[GGA-PBE] B₂NP(11-20) surface (P3m1), 8.7 Å thick layer: E_vac − E_VBM = 4.73 eV
[LDA] Si₃GeSn₂ (P3m1), neutral silicon on the tin site (Si_Sn) (next to 3 Ge and 1 Si), 24-atom cell, chemical potentials of the pure elements (remark: doubtful: it includes the strain energy of another functional's geometry): E_form = 0.06 eV
[MACE-MPA-0 (machine-learned potential)] MnNbP₂(10-10) surface (P-3m1), 8.6 Å thick layer: E_surf = 1.33 J/m2
[r²SCAN] Hf₃Zr₂Sn (Pmm2) (remark: doubtful: it includes the strain energy of another functional's geometry): ΔHf = -0.12 eV atom⁻¹
[GGA-PBE] EuPd₂Si₂(1 0 0) surface (I4/mmm), 4.2 Å thick layer (remark: doubtful): electronic DOS in a window of about ±0.2 eV centered on the Fermi energy = 0.998 states/eV per atom, spin polarisation near the Fermi level = 24.45 %
[PET-OMat-S (machine-learned potential)] CrWMo2O12 (P1): isotropic shear modulus μ (Hill approximation) = 36.84 GPa, modulus of elasticity (Hill average) = 93.05 GPa, maximum zone-centre phonon frequency ω_max of the modelled cell = 939.6 cm⁻¹
[LDA] MgCdZn₂S₄(0 1 0) surface (Cm), 3.9 Å thick layer (remark: doubtful: it includes the strain energy of another functional's geometry): E_surf = 0.57 J/m2
[PBE+D3(BJ)] InAl₂GaSe₆ (Cm): length of lattice vector a = 17.03 Å, cell parameter along the b axis = 3.846 Å, unit-cell parameter c = 7.394 Å, ρ = 4.987 g/cm^3, mean distance to the closest neighbouring atom = 2.448 Å, conventional-cell β = 101.5 °
[PBE+D3(BJ)] WTiS2Te2 (P-6m2), As substituting for Te, 1 in 8: substitution energy E_sub = 0.20 eV
[GGA-PBE] ScAuGe(11-20) surface (P6₃mc), 6.5 Å thick layer: electronic DOS in a window of about ±0.2 eV centered on the Fermi energy = 0.504 states/eV per atom
[SCAN] BaSrTi₂O₆ (I4mm): atomic volume = 12.5 Å³ per atom
[GGA-PBEsol] WRu₃(0001) surface (P6₃/mmc), 4.3 Å thick layer: work function = 4.97 eV